crystal & system & functional & remark & result \\
\hline
amorphous InGaZnO4 (cooled at 3 K/ps) & O atom (neighbours Ga at 1.86 Å (which has 4 O), Ga at 1.86 Å (5 O), Zn at 1.93 Å (4 O)), defect-free, quenched sample 6, 1 eV broadening, energy scale calibrated to ZnO's measured peak & LAK with a full core hole on r2SCAN geometries & such values missed their lab check; a learned potential made the glass & O K-edge onset energy (σ = 0.25 Mb) 532.66 eV; absorption-weighted mean photon energy ⟨E⟩ at the O K edge from 528 to 548 eV 538.91 eV; E$_{peak}$ (O K-edge XAS, peak 1 of 2) 535.4 eV; photon energy of O K-edge absorption peak 2 of 2 542.4 eV \\
In-Zn-O in the amorphous phase (In:Zn at. ratio 2:1) & random O atom, defect-free & LAK with a full core hole on r2SCAN geometries & such values missed their lab check; a learned potential made the glass & mean of 64 site-resolved O K-edge NEXAFS onsets (threshold of 0.25 Mb, spectra broadened by 1 eV and calibrated to the experimental peak of ZnO) 531.51 eV; lowest O K-edge XAS onset energy among 64 sites (at a cross section of 0.25 Mb, broadened by 1 eV, aligned to the experimental ZnO peak) 530.71 eV; O K-edge onset (σ = 0.25 Mb, 1 eV broadening, calibrated to expt. ZnO peak, max. of 64 sites) 532.61 eV; 1σ dispersion in the onset position of the oxygen K absorption edge over 64 sites 0.33 eV; onset energy of oxygen K-shell absorption (0.25 Mb crossing, 1 eV spectral broadening, calibrated with the measured ZnO peak, average of the 4 atoms with bonds to 2 In and 1 Zn) 531.03 eV; onset energy of oxygen K-shell absorption (0.25 Mb crossing, 1 eV spectral broadening, calibrated with the measured ZnO peak, average of the 9 atoms with bonds to 2 In and 2 Zn) 531.59 eV \\
amorphous In-Ga-Zn-O (In:Ga:Zn = 3:1:1) & O atom (neighbours In at 2.05 Å (which has 5 O), In at 2.06 Å (5 O), In at 2.28 Å (6 O)), defect-free, quenched sample 5, 1 eV broadening, energy scale calibrated to ZnO's measured peak & LAK with a full core hole on r2SCAN geometries & such values missed their lab check; a learned potential made the glass & O K-edge onset energy (σ = 0.25 Mb) 531.06 eV; absorption-weighted mean photon energy ⟨E⟩ at the O K edge from 528 to 548 eV 538.41 eV; E$_{peak}$ (O K-edge XAS, peak 1 of 3) 533.2 eV; photon energy of O K-edge absorption peak 2 of 3 537.8 eV; hν at O K-edge XAS peak 3 of 3 547.0 eV \\
amorphous In-Ga-Zn-O (In:Ga:Zn = 1:2:1) & O atom (neighbours Ga at 1.82 Å (which has 4 O), Ga at 1.94 Å (5 O), In at 2.05 Å (5 O)), defect-free, quenched sample 7, 1 eV broadening, energy scale calibrated to ZnO's measured peak & LAK with a full core hole on r2SCAN geometries & such values missed their lab check; a learned potential made the glass & O K-edge onset energy (σ = 0.25 Mb) 532.34 eV; absorption-weighted mean photon energy ⟨E⟩ at the O K edge from 528 to 548 eV 538.84 eV; E$_{peak}$ (O K-edge XAS, peak 1 of 3) 534.9 eV; photon energy of O K-edge absorption peak 2 of 3 537.9 eV; hν at O K-edge XAS peak 3 of 3 542.3 eV \\
amorphous form of Ga$_{2}$O$_{3}$ & O atom (neighbours Ga at 1.81 Å (which has 4 O), Ga at 1.91 Å (6 O), Ga at 1.95 Å (5 O)), defect-free, quenched sample 5, 1 eV broadening, energy scale calibrated to ZnO's measured peak & r2SCAN with half a core hole & such values missed their lab check; a learned potential made the glass & O K-edge onset energy (σ = 0.25 Mb) 532.83 eV; absorption-weighted mean photon energy ⟨E⟩ at the O K edge from 528 to 548 eV 539.73 eV; E$_{peak}$ (O K-edge XAS, peak 1 of 4) 535.5 eV; photon energy of O K-edge absorption peak 2 of 4 537.4 eV; hν at O K-edge XAS peak 3 of 4 539.4 eV; energy position of peak 4 of 4 in the O K-edge X-ray absorption near-edge structure 541.9 eV \\
Ga-Zn-O in the amorphous phase (Ga:Zn at. ratio 1:2) & O atom (neighbours Ga at 1.81 Å (which has 3 O), Ga at 1.85 Å (4 O), Zn at 1.92 Å (3 O); 2.54 Å from the defect) at an O vacancy (charge 0; the missing O was bonded to 3 Ga and 1 Zn; nearest metals Ga at 1.6 Å, Ga at 1.7 Å, Ga at 2.1 Å, Zn at 2.4 Å and Ga at 3.1 Å), 1 eV broadening, energy scale calibrated to ZnO's measured peak & r2SCAN with half a core hole & such values missed their lab check; a learned potential made the glass & O K-edge onset energy (σ = 0.25 Mb) 532.19 eV; absorption-weighted mean photon energy ⟨E⟩ at the O K edge from 528 to 548 eV 539.41 eV; E$_{peak}$ (O K-edge XAS, peak 1 of 3) 537.1 eV; photon energy of O K-edge absorption peak 2 of 3 542.4 eV; hν at O K-edge XAS peak 3 of 3 545.8 eV \\
In-Ga-O in the amorphous phase (In:Ga at. ratio 2:1) & O atom (neighbours Ga at 1.88 Å (which has 5 O), In at 2.07 Å (5 O), In at 2.22 Å (6 O); 3.53 Å from the defect) at an O vacancy (charge +2; the missing O was bonded to 2 In and 1 Ga; nearest metals Ga at 2.6 Å, In at 2.6 Å, In at 2.8 Å, In at 3.2 Å and In at 3.4 Å), 1 eV broadening, energy scale calibrated to ZnO's measured peak & r2SCAN with a full core hole & such values missed their lab check; a learned potential made the glass; includes a lasting rearrangement of the glass & O K-edge onset energy (σ = 0.25 Mb) 531.51 eV; absorption-weighted mean photon energy ⟨E⟩ at the O K edge from 528 to 548 eV 538.44 eV; E$_{peak}$ (O K-edge XAS, peak 1 of 4) 533.8 eV; photon energy of O K-edge absorption peak 2 of 4 536.7 eV; hν at O K-edge XAS peak 3 of 4 539.0 eV; energy position of peak 4 of 4 in the O K-edge X-ray absorption near-edge structure 546.7 eV \\
Ga-Zn-O in the amorphous phase (Ga:Zn at. ratio 2:1) & O atom (neighbours Ga at 1.99 Å (which has 5 O), Zn at 1.99 Å (4 O), Ga at 2.02 Å (5 O), Zn at 2.13 Å (4 O)), defect-free, quenched sample 4, 1 eV broadening, energy scale calibrated to ZnO's measured peak & LAK with a full core hole on r2SCAN geometries & such values missed their lab check; a learned potential made the glass & O K-edge onset energy (σ = 0.25 Mb) 532.38 eV; absorption-weighted mean photon energy ⟨E⟩ at the O K edge from 528 to 548 eV 538.60 eV; E$_{peak}$ (O K-edge XAS, peak 1 of 2) 534.2 eV; photon energy of O K-edge absorption peak 2 of 2 543.7 eV \\
amorphous In-Ga-Zn-O (In:Ga:Zn = 1:1:2) & O atom (neighbours Ga at 1.82 Å (which has 4 O), Ga at 1.86 Å (4 O), Zn at 1.98 Å (4 O)), defect-free, quenched sample 8, 1 eV broadening, energy scale calibrated to ZnO's measured peak & r2SCAN with half a core hole & such values missed their lab check; a learned potential made the glass & O K-edge onset energy (σ = 0.25 Mb) 532.91 eV; absorption-weighted mean photon energy ⟨E⟩ at the O K edge from 528 to 548 eV 539.02 eV; E$_{peak}$ of the O K-edge absorption (single peak) 536.1 eV \\
amorphous In-Ga-Zn-O (In:Ga:Zn = 4:1:1) & O atom (neighbours Ga at 1.93 Å (which has 4 O), In at 2.11 Å (5 O), In at 2.13 Å (5 O), In at 2.24 Å (6 O)), defect-free, quenched sample 5, 1 eV broadening, energy scale calibrated to ZnO's measured peak & LAK with a full core hole on r2SCAN geometries & such values missed their lab check; a learned potential made the glass & O K-edge onset energy (σ = 0.25 Mb) 531.70 eV; absorption-weighted mean photon energy ⟨E⟩ at the O K edge from 528 to 548 eV 538.87 eV; E$_{peak}$ (O K-edge XAS, peak 1 of 5) 534.1 eV; photon energy of O K-edge absorption peak 2 of 5 536.2 eV; hν at O K-edge XAS peak 3 of 5 539.0 eV; energy position of peak 4 of 5 in the O K-edge X-ray absorption near-edge structure 544.1 eV \\
amorphous In-Ga oxide (In:Ga = 1:1) & O atom (neighbours Ga at 1.90 Å (which has 5 O), In at 2.13 Å (5 O), In at 2.14 Å (6 O), In at 2.38 Å (7 O)), defect-free, quenched sample 8, 1 eV broadening, energy scale calibrated to ZnO's measured peak & LAK with a full core hole on r2SCAN geometries & such values missed their lab check; a learned potential made the glass & O K-edge onset energy (σ = 0.25 Mb) 531.90 eV; absorption-weighted mean photon energy ⟨E⟩ at the O K edge from 528 to 548 eV 538.53 eV; E$_{peak}$ (O K-edge XAS, peak 1 of 2) 533.9 eV; photon energy of O K-edge absorption peak 2 of 2 538.2 eV \\
amorphous In-Ga-Zn-O (In:Ga:Zn = 2:1:3) & O atom (of a hydroxyl; neighbours Zn at 2.01 Å (which has 4 O), Zn at 2.02 Å (4 O), Zn at 2.04 Å (4 O); H at 0.979 Å; 0.98 Å from the defect) at interstitial H (charge +1; as a hydroxyl; nearest metals Zn at 2.5 Å, Zn at 2.5 Å, In at 2.7 Å, Zn at 2.7 Å and In at 3.0 Å), 1 eV broadening, energy scale calibrated to ZnO's measured peak & r2SCAN with a full core hole & such values missed their lab check; a learned potential made the glass & O K-edge onset energy (σ = 0.25 Mb) 534.15 eV; absorption-weighted mean photon energy ⟨E⟩ at the O K edge from 528 to 548 eV 539.40 eV; E$_{peak}$ (O K-edge XAS, peak 1 of 2) 536.9 eV; photon energy of O K-edge absorption peak 2 of 2 538.7 eV \\
Ga-Zn-O in the amorphous phase (Ga:Zn at. ratio 1:1) & O atom (neighbours Ga at 1.83 Å (which has 4 O), Ga at 1.90 Å (4 O), Ga at 1.93 Å (5 O)), defect-free, quenched sample 7, 1 eV broadening, energy scale calibrated to ZnO's measured peak & LAK with a full core hole on r2SCAN geometries & such values missed their lab check; a learned potential made the glass & O K-edge onset energy (σ = 0.25 Mb) 532.87 eV; absorption-weighted mean photon energy ⟨E⟩ at the O K edge from 528 to 548 eV 538.65 eV; E$_{peak}$ (O K-edge XAS, peak 1 of 3) 534.4 eV; photon energy of O K-edge absorption peak 2 of 3 536.4 eV; hν at O K-edge XAS peak 3 of 3 539.1 eV \\
amorphous In-Ga-Zn-O (In:Ga:Zn = 2:3:1) & O atom (neighbours Ga at 1.91 Å (which has 5 O), Ga at 1.92 Å (6 O), Ga at 1.96 Å (6 O)), defect-free, quenched sample 4, 1 eV broadening, energy scale calibrated to ZnO's measured peak & LAK with a full core hole on r2SCAN geometries & such values missed their lab check; a learned potential made the glass & O K-edge onset energy (σ = 0.25 Mb) 532.92 eV; absorption-weighted mean photon energy ⟨E⟩ at the O K edge from 528 to 548 eV 539.02 eV; E$_{peak}$ (O K-edge XAS, peak 1 of 3) 534.5 eV; photon energy of O K-edge absorption peak 2 of 3 538.9 eV; hν at O K-edge XAS peak 3 of 3 541.8 eV \\
In-Zn-O in the amorphous phase (In:Zn at. ratio 5:1) & O atom (neighbours Zn at 1.93 Å (which has 4 O), In at 2.12 Å (6 O), In at 2.15 Å (6 O), Zn at 2.16 Å (5 O)), defect-free, quenched sample 7, 1 eV broadening, energy scale calibrated to ZnO's measured peak & r2SCAN with a full core hole & such values missed their lab check; a learned potential made the glass & O K-edge onset energy (σ = 0.25 Mb) 531.81 eV; absorption-weighted mean photon energy ⟨E⟩ at the O K edge from 528 to 548 eV 538.51 eV; E$_{peak}$ (O K-edge XAS, peak 1 of 3) 533.6 eV; photon energy of O K-edge absorption peak 2 of 3 536.8 eV; hν at O K-edge XAS peak 3 of 3 539.5 eV \\
amorphous In-Ga-Zn-O (In:Ga:Zn = 2:2:1) & mean spectrum of 64 random O atoms, defect-free, 1 eV broadening, energy scale calibrated to ZnO's measured peak & r2SCAN with half a core hole & such values missed their lab check; a learned potential made the glass & O K-edge onset energy (σ = 0.25 Mb) 531.84 eV; absorption-weighted mean photon energy ⟨E⟩ at the O K edge from 528 to 548 eV 538.77 eV; E$_{peak}$ (O K-edge XAS, peak 1 of 2) 534.5 eV; photon energy of O K-edge absorption peak 2 of 2 538.2 eV \\
amorphous In-Ga-Zn-O (In:Ga:Zn = 1:4:1) & O atom (neighbours Ga at 1.93 Å (which has 5 O), Zn at 1.98 Å (4 O), Ga at 1.98 Å (5 O), Ga at 2.05 Å (5 O)), defect-free, quenched sample 7, 1 eV broadening, energy scale calibrated to ZnO's measured peak & LAK with a full core hole on r2SCAN geometries & such values missed their lab check; a learned potential made the glass & O K-edge onset energy (σ = 0.25 Mb) 532.85 eV; absorption-weighted mean photon energy ⟨E⟩ at the O K edge from 528 to 548 eV 538.97 eV; E$_{peak}$ (O K-edge XAS, peak 1 of 2) 534.5 eV; photon energy of O K-edge absorption peak 2 of 2 540.1 eV \\
In-Ga-O in the amorphous phase (In:Ga at. ratio 1:2) & O atom (of a hydroxyl; neighbours Ga at 1.87 Å (which has 4 O), Ga at 2.20 Å (5 O), Ga at 2.31 Å (5 O); H at 1.008 Å; 1.01 Å from the defect) at interstitial H (charge +1; as a hydroxyl; nearest metals Ga at 2.2 Å, Ga at 2.4 Å, Ga at 2.7 Å, Ga at 2.7 Å and Ga at 2.8 Å), 1 eV broadening, energy scale calibrated to ZnO's measured peak & r2SCAN with a full core hole & such values missed their lab check; a learned potential made the glass; includes a lasting rearrangement of the glass & O K-edge onset energy (σ = 0.25 Mb) 534.05 eV; absorption-weighted mean photon energy ⟨E⟩ at the O K edge from 528 to 548 eV 539.63 eV; E$_{peak}$ (O K-edge XAS, peak 1 of 2) 536.0 eV; photon energy of O K-edge absorption peak 2 of 2 538.9 eV \\
In-Zn-O in the amorphous phase (In:Zn at. ratio 1:1) & O atom (of a hydroxyl; neighbours In at 2.08 Å (which has 5 O), In at 2.32 Å (6 O), In at 2.39 Å (6 O); H at 1.013 Å; 1.01 Å from the defect) at interstitial H (charge +1; as a hydroxyl; nearest metals Zn at 2.5 Å, In at 2.6 Å, In at 2.6 Å, In at 2.7 Å and In at 3.1 Å), 1 eV broadening, energy scale calibrated to ZnO's measured peak & r2SCAN with a full core hole & such values missed their lab check; a learned potential made the glass; includes a lasting rearrangement of the glass & O K-edge onset energy (σ = 0.25 Mb) 532.45 eV; absorption-weighted mean photon energy ⟨E⟩ at the O K edge from 528 to 548 eV 539.63 eV; E$_{peak}$ (O K-edge XAS, peak 1 of 3) 535.5 eV; photon energy of O K-edge absorption peak 2 of 3 539.9 eV; hν at O K-edge XAS peak 3 of 3 541.6 eV \\
amorphous In-Ga-Zn-O (In:Ga:Zn = 1:3:6) & O atom (neighbours Zn at 1.95 Å (which has 4 O), Zn at 1.99 Å (4 O), Zn at 2.01 Å (4 O), Zn at 2.11 Å (4 O)), defect-free, quenched sample 6, 1 eV broadening, energy scale calibrated to ZnO's measured peak & LAK with a full core hole on r2SCAN geometries & such values missed their lab check; a learned potential made the glass & O K-edge onset energy (σ = 0.25 Mb) 532.00 eV; absorption-weighted mean photon energy ⟨E⟩ at the O K edge from 528 to 548 eV 538.43 eV; E$_{peak}$ (O K-edge XAS, peak 1 of 5) 534.3 eV; photon energy of O K-edge absorption peak 2 of 5 536.7 eV; hν at O K-edge XAS peak 3 of 5 540.3 eV; energy position of peak 4 of 5 in the O K-edge X-ray absorption near-edge structure 542.5 eV \\
amorphous In-Ga-Zn-O (In:Ga:Zn = 3:2:1) & O atom (neighbours Ga at 1.86 Å (which has 4 O), Ga at 1.94 Å (5 O), Zn at 2.05 Å (5 O), In at 2.36 Å (6 O); 2.26 Å from the defect) at an O vacancy (charge +2; the missing O was bonded to 1 In, 2 Ga and 1 Zn; nearest metals In at 2.3 Å, Ga at 2.3 Å, Ga at 2.4 Å, Zn at 2.9 Å and Ga at 3.0 Å), 1 eV broadening, energy scale calibrated to ZnO's measured peak & r2SCAN with a full core hole & such values missed their lab check; a learned potential made the glass & O K-edge onset energy (σ = 0.25 Mb) 532.35 eV; absorption-weighted mean photon energy ⟨E⟩ at the O K edge from 528 to 548 eV 538.82 eV; E$_{peak}$ (O K-edge XAS, peak 1 of 3) 535.0 eV; photon energy of O K-edge absorption peak 2 of 3 537.7 eV; hν at O K-edge XAS peak 3 of 3 539.8 eV \\
In-Ga-O in the amorphous phase (In:Ga at. ratio 3:1) & O atom (neighbours In at 2.14 Å (which has 4 O), In at 2.15 Å (5 O), In at 2.29 Å (5 O), In at 2.37 Å (6 O)), defect-free, quenched sample 6, 1 eV broadening, energy scale calibrated to ZnO's measured peak & LAK with a full core hole on r2SCAN geometries & such values missed their lab check; a learned potential made the glass & O K-edge onset energy (σ = 0.25 Mb) 531.40 eV; absorption-weighted mean photon energy ⟨E⟩ at the O K edge from 528 to 548 eV 538.14 eV; E$_{peak}$ (O K-edge XAS, peak 1 of 3) 532.7 eV; photon energy of O K-edge absorption peak 2 of 3 537.6 eV; hν at O K-edge XAS peak 3 of 3 542.9 eV \\
amorphous In-Ga-Zn-O (In:Ga:Zn = 2:1:1) & O atom (neighbours In at 2.08 Å (which has 4 O), In at 2.20 Å (5 O), In at 2.22 Å (5 O), In at 2.23 Å (5 O); 2.3 Å from the defect) at an O vacancy (charge 0; the missing O was bonded to 3 In; nearest metals In at 1.7 Å, In at 1.9 Å, In at 2.3 Å, In at 3.1 Å and Ga at 3.3 Å), 1 eV broadening, energy scale calibrated to ZnO's measured peak & r2SCAN with half a core hole & such values missed their lab check; a learned potential made the glass & O K-edge onset energy (σ = 0.25 Mb) 530.96 eV; absorption-weighted mean photon energy ⟨E⟩ at the O K edge from 528 to 548 eV 538.25 eV; E$_{peak}$ (O K-edge XAS, peak 1 of 3) 533.6 eV; photon energy of O K-edge absorption peak 2 of 3 537.9 eV; hν at O K-edge XAS peak 3 of 3 543.1 eV \\
amorphous In-Zn oxide (In:Zn = 1:3) & O atom (neighbours Zn at 1.95 Å (which has 4 O), Zn at 1.97 Å (4 O), Zn at 2.01 Å (4 O), In at 2.28 Å (5 O)), defect-free, quenched sample 5, 1 eV broadening, energy scale calibrated to ZnO's measured peak & r2SCAN with a full core hole & such values missed their lab check; a learned potential made the glass & O K-edge onset energy (σ = 0.25 Mb) 531.84 eV; absorption-weighted mean photon energy ⟨E⟩ at the O K edge from 528 to 548 eV 538.37 eV; E$_{peak}$ (O K-edge XAS, peak 1 of 3) 534.0 eV; photon energy of O K-edge absorption peak 2 of 3 536.4 eV; hν at O K-edge XAS peak 3 of 3 539.9 eV \\